Simulation summary

According to PBE0-D3(BJ), gaseous InH3(NHMe2) has an In-L bond length (L bound through H) of 1.740 Å, an In-L bond length (L bound through N) of 2.370 Å, an IAO net atomic charge on the central indium atom of 0.39 e and a Q_Bader of the central In of 1.12 e.
According to r²SCAN+rVV10//PBE0-D3(BJ), the gas-phase reaction Ti(CH3CH(CH3)O)4 → Ti(CH3CH(CH2)O)(CH3CH(CH3)O)2 + CH3CH(CH3)OH (remark: the same calculation in ωB97M-V missed its lab check on main-group barriers; the saddle lies below the separated products) has a ΔH‡ at 298 K for one step of 186.4 kJ mol⁻¹.
According to rev-vdW-DF2//r²SCAN+rVV10, the etch step (*Si)SiF3 + HCl(g) → *SiH + SiClF3(g) (HCl breaking the last Si-Si back bond; once the site has reacted with 2 HF) on Si(100)-(2×1) passivated with one H per dimer atom (two per dimer) (lateral cell area of 1.18 nm²) (remark: not checked against measurements; other bonds change too) has an energy of reaction from the isolated reactants to the adsorbed products, without desorption of -0.32 eV.
At the RPBE//rev-vdW-DF2 level, the formation of Si(CH3)(OC(CH3)(CHC(CH3)(O)))* and CH3* from Si(CH3)2(OC(CH3)(CHC(CH3)(O)))* on the Co(0001) slab (remark: not checked against measurements) shows an energy change of the surface reaction, each species adsorbed on its own of 0.01 eV.
At the rev-vdW-DF2 level, solid Mo(C8H11N)(CO)3 (C8H11N has SMILES CN(C)c1ccccc1) (molecular solid, space group: P-1, formula units per primitive cell: 4, packing: hypothetical, from the Cr analog) shows a mass density of 1.753 g/cm^3.
According to r²SCAN+rVV10, a substrate-free ZrO2 film 8 cation layers thick, cut parallel to the (100) plane of the tetragonal P42/nmc crystal (3 O replaced with 3 NH per face per 37 Å² surface unit cell, indices based on a 3.6 × 3.6 × 5.2 Å unit cell) (remark: not checked against measurements; it may have no barrier to the lower form; sensitive to the arrangement of H; only metastable) has a mean bond distance of NH bridging 3 cations on the side with the higher vacuum level of 2.26 Å, a mean q_Bader of NH bound to 3 cations (face with higher E_vac) of -1.22 e, a mean bond distance of NH2 bridging 2 cations on the side with the higher vacuum level of 2.39 Å, a mean q_Bader of NH2 bound to 2 cations (face with higher E_vac) of -0.68 e, a mean cation–O bond length for 3-coordinate O on the higher-vacuum-level side of 2.15 Å and an avg. O Bader charge (bound to 3 cations, higher-E_vac face) of -1.35 e.
At the harmonic transition-state theory on rev-vdW-DF2 level, the bond scission of adsorbed CH3C(CH)OH that gives CH3C(CH)O* and H* on iridium (211) (remark: this method missed its lab check on barriers; the barrier may be too low, as DFT didn't follow the whole path) shows a decadic logarithm of the forward rate coefficient in s⁻¹ at 200 °C of 9.4, a decadic logarithm of the forward rate coefficient in s⁻¹ at 300 °C of 10.1, a decadic logarithm of the forward rate coefficient in s⁻¹ at 400 °C of 10.6 and a log₁₀(k_−1/s⁻¹), reverse step, per site with θ = 1 for each reacting adsorbate, T = 300 °C of 3.8.
According to PBEsol + dilute-defect thermodynamics, the Al(Cu) defect in orthorhombic Cu3Al (Pmmn) (Cs site of multiplicity 4, mirror plane normal to a, lattice parameter a smaller than b) (remark: not checked against measurements) has an apparent defect formation energy at 300 °C, stoichiometric composition of 0.38 eV, an apparent defect formation energy at 300 °C, 0.2 at.% excess Al of 0.00 eV and an apparent defect formation energy at 300 °C, 0.2 at.% excess Cu of 0.77 eV.
At the r²SCAN with semicore states level, an O atom (bonded to 2 Ga and 1 Zn at 1.86 to 1.93 Å) in amorphous In-Ga-Zn-O (In:Ga:Zn = 1:3:2) (undefected host, quenched structure no. 5) (remark: such values missed their lab check; a learned potential made the glass) shows a ¹⁷O quadrupolar coupling constant C_Q of 4.87 MHz.
At the DFT (PBEsol) level, the Σ39 (752)[-111] symmetric tilt grain boundary in fcc Al (remark: the same calculation in r2SCAN missed its lab check) shows a γGB of 0.552 J/m2.
At the PBEsol + Landauer transport level, S at the (11-21)[1-100] symmetric tilt grain boundary in hcp Ru (substituting for Ru, 2.39 solute atoms per nm²) (remark: the same calculation in r2SCAN missed its lab check on pure metals' clean boundaries; may not be converged) shows a ΔRA relative to the clean boundary of 0.233 fΩ m², a specific resistance of 0.630 fΩ m², an average electron reflection coefficient of 49.6 % and an area-normalized Landauer conductance of 0.7867 ×10¹⁵ S/m².
At the PBEsol ΔSCF on r²SCAN+rVV10 geometries level, a Ti atom (in Cl3H2HfO3Ti; bonded to 2 O and 3 Cl) of the adsorbed product of the step Hf-O-H* + TiCl4 → Hf-O-TiCl3* + HCl (earlier: HfCl4 binds at O-H and loses Cl as HCl, then H2O replaces the grafted group's Cl with OH, releasing HCl (three times)) on hydroxylated α-cristobalite SiO2(101) (single silanols, 4.9 OH/nm²) (adsorbed at an areal density of 0.61/nm²) (remark: not checked against measurements; the product may have lower forms; less sure for a transition metal in a compound) shows a Ti 2p3/2 binding energy shift relative to Ti bonded to 4 Cl in gas-phase TiCl4 of -1.05 eV.
According to r2SCAN meta-GGA, an O atom (neighbours Zn at 1.90 Å (which has 3 O), Zn at 2.08 Å (4 O), Zn at 2.14 Å (4 O), In at 2.21 Å (5 O); 2.59 Å from the defect) at an O vacancy holding two H (charge +1; as two H on metals; the missing O was bonded to 2 In and 2 Zn; nearest metals Zn at 1.8 Å, Zn at 2.4 Å, In at 2.5 Å, In at 2.6 Å and Zn at 2.7 Å) in amorphous InZnO_x (In/Zn = 1/3) (remark: a learned potential made the glass; the structure isn't a minimum in HSE06; this form is never the stable one in HSE06) has an oxygen-17 isotropic hyperfine coupling (HFC) of -8.8 MHz, a principal ¹⁷O HFCC (smallest in magnitude) of 4.1 MHz, a principal ¹⁷O HFCC (middle in magnitude) of 4.6 MHz and a principal ¹⁷O HFCC (largest in magnitude) of -35.3 MHz.
At the r2SCAN meta-GGA level, a Ga atom (with a share of the trapped electrons; neighbours O at 1.89, 1.97 and 1.99 Å; nearest metal Zn at 2.37 Å; 2.51 Å from the defect) at interstitial H (charge -1; as a hydroxyl; nearest metals Ga at 2.4 Å, Ga at 2.4 Å, Ga at 2.4 Å, Ga at 2.5 Å and Ga at 2.8 Å) in amorphous In-Ga-Zn-O (In:Ga:Zn = 1:4:1) (remark: a learned potential made the glass; it may ionize in a larger cell; metals trap two of the electrons, and in HSE06 such forms are almost never as stable as charge +1) shows a defect-induced increase in the s-electron population of the atom's sphere of 0.16.
According to PBEsol on r²SCAN geometries, the model's 5 Mo atoms bonded to eight Mo and two O in the electrode in a stack of monoclinic HfO2(010) between Mo(110) electrodes (remark: atoms' shifts narrowly missed their lab check; one small model of the interface) has an average initial-state Mo 3d chemical shift from the mean binding energy in the electrode interior of 0.32 eV, a min. initial-state Mo 3d BE shift vs. the mean BE inside the electrode of 0.21 eV and a max. initial-state Mo 3d BE shift vs. the mean BE inside the electrode of 0.44 eV.
At the DD-r²SCAN level, the Au(Ga) defect in gallium phosphide (spin-polarized, total moment 2 μB at charge state 0 and 1 μB at charge state -1) (remark: the spin is unsure; such values missed their lab check) shows a reorganisation energy λ for q = 0, starting at the q = -1 equilibrium geometry of 0.14 eV, a HR factor, q = 0, starting at the q = -1 geometry of 8.8, an effective mode energy in charge state 0, one-dimensional 0/-1 configuration coordinate of 14 meV, a reorganisation energy λ for q = -1, starting at the q = 0 equilibrium geometry of 0.14 eV, a HR factor, q = -1, starting at the q = 0 geometry of 8.9 and an effective mode energy in charge state -1, one-dimensional 0/-1 configuration coordinate of 14 meV.
At the B3LYP-D4/C-PCM level, the first transition state in the aqueous cleavage of the Si-H bond of Si(GeH3)3-H (a cluster model of SiGe) by F⁻ (3 further explicit waters, etchant at 1 mol/L, associative path; at this point: Si-F forms) shows a d(Si–H) for the bond to the leaving group of 1.483 Å, an abs(ν_imag) of 97 cm^-1, a Si-F distance (forming bond) of 2.253 Å and an entering group–reaction centre–leaving group angle of 80 degrees.
At the r2SCAN meta-GGA level, an O atom (bonded to 1 In and 3 Zn at 1.94 to 2.13 Å) in amorphous InGaZnO4 (defect-free, quenched sample 7) (remark: such values missed their lab check; a learned potential made the glass; the sign means little, as η is near 1) shows a ¹⁷O quadrupolar coupling constant C_Q of 1.25 MHz and an electric-field-gradient (EFG) asymmetry η of 0.92.
According to a collision-limit estimate on ωB97M(2)//PBE0-D3(BJ) with Lindemann falloff, the gas-phase reaction HMe-amd → CH3NHC(CH3)N + CH3 (HMe-amd: N,N'-dimethylacetamidine) (remark: not checked against measurements) has a lg(k_upper / s⁻¹) at 300 °C, 100 Pa of N2 of -10.8.
At the binary-encounter-Bethe (BEB) theory on Hartree-Fock orbitals with an ωB97M-V threshold level, gaseous MgHEt (name: ethylhydridomagnesium) (remark: not checked against measurements) shows an electron-impact total ionization cross section (TICS) at 70 eV of 9.49 Å², an electron-impact total ionization cross section (TICS) at 100 eV of 8.88 Å², an electron-impact total ionization cross section (TICS) at 200 eV of 6.67 Å², an electron-impact total ionization cross section (TICS) at 500 eV of 3.75 Å² and an electron-impact total ionization cross section (TICS) at 1000 eV of 2.24 Å².
According to r²SCAN ΔSCF on r²SCAN+rVV10 geometries, a C atom (bonded to 3 H and C) of intact adsorbed Pt(MeCp)Me3 on bare RuAl(110) surface (adsorbed at an areal density of 1.00/nm²) (remark: its lab check passed, but had no case like this; partly dissociated, with a bond stretched by over 18%; at best metastable, as a reacted form is lower) has a C 1s binding energy (referenced to the Fermi level, calibrated to one measured line) of 284.71 eV.
At the rev-vdW-DF2//r²SCAN+rVV10 level, the reaction HfCpCl3 → C5H4Cl3Hf* + H* (by C-H scission; HfCpCl3 = trichloro(cyclopentadienyl)hafnium) at a full inhibitor layer of butanethiol (bound by BuSH → C4H9* + S* + ½ H2; 2.7 per nm²) on bare W(110) (1.48 nm² cell) (remark: not checked against measurements; the inhibitors move aside, over an unknown barrier) shows a transition-state energy referenced to the reactants at infinite separation of 0.54 eV, a reaction barrier from the adsorbed state of 1.21 eV, a transition-state destabilization by the inhibitor (positive if raised), inhibited minus uninhibited surface at their respective best sites of 2.99 eV and a reaction energy from the separated reactants to the adsorbed products of -0.39 eV.
According to r²SCAN-D4//PBE0-D3(BJ), the gas-phase reaction Ga(iBu)3 → GaH(iBu)2 + Me2C=CH2 (remark: not checked against measurements) has an enthalpy of reaction at 298 K of 96.6 kJ mol⁻¹.
According to r²SCAN+rVV10, HfO2:Al,Sc (Pbcn, cation fractions 6.25% Al and 6.25% Sc, compensating V_O on 3.12% of O sites) (fully relaxed, single Hf28Al2Sc2O62 SQS) (remark: not checked against measurements) has a shortest pseudocubic lattice parameter of 4.922 Å, an intermediate pseudocubic lattice parameter of 5.160 Å and a maximum pseudocubic lattice parameter of 5.602 Å.